DFT results

GaFe5 (#12), +1.6% [010] uniaxial strain / PBEsol+DMFT / largest long-lived d-shell local moment in the paramagnetic state 1.985 μ_B / highest instantaneous on-site magnetic moment of the d electrons 2.438 μ_B
TiBe5 (#191), in the Be5Hf lattice / PBEsol+DMFT / largest long-lived d-shell local moment in the paramagnetic state 0.247 μ_B / highest instantaneous on-site magnetic moment of the d electrons 1.761 μ_B / mass enhancement m*/m 1.232
Heusler GaMnCo2 / PBEsol+DMFT / largest long-lived d-shell local moment in the paramagnetic state 3.290 μ_B / highest instantaneous on-site magnetic moment of the d electrons 3.503 μ_B
Fe2Si (#164), ε_biax = -0.5% in the (0001) plane / PBEsol+DMFT / largest long-lived d-shell local moment in the paramagnetic state 2.286 μ_B / highest instantaneous on-site magnetic moment of the d electrons 2.562 μ_B